alpha-aluminum(III) oxide (R3̄c, No. 167), substitutional C impurity at the O site complexed with a substitutional Zr impurity at the Al site, charge 0, spin 1/2, about C1 symmetry, nucleus: Zr with 5 O at 2.00 to 2.18 Å and 1 C at 2.04 Å, part of the defect, 2.04 Å from the atom with the most spin; PBEsol on HSE06 geometries (remark: the isotropic part is numerically unsure by about 3 MHz; the isotropic part lacks core polarization); isotropic ⁹¹Zr HFCC -174 MHz